Calculated properties

HSE06 predicts that a pair made of a B dopant on a Ga site and the Ga vacancy in GaAs (charge -2, spin 1/2, about Cs symmetry, nucleus: As with 1 B at 2.16 Å and 3 Ga at 2.49 Å, 3.48 Å from the atom with the most spin) (remark: the isotropic part lacks core polarization; in a test radical the isotropic part was over 25% off the all-electron value) has a principal ⁷⁵As hyperfine value (smallest in size) of 53.4 MHz, a principal ⁷⁵As hyperfine value (middle in size) of 56.3 MHz and a principal ⁷⁵As hyperfine value (largest in size) of 101 MHz.